Calculated properties

CuTi₂P₃ (P-4m2, No. 115); r²SCAN; a-axis lattice constant 3.392 Å; length of lattice vector c 7.545 Å; ρ_calc 4.824 g/cm^3; average nearest-neighbor distance 2.466 Å; average distance d_avg from P to the 5 nearest atoms 2.502 Å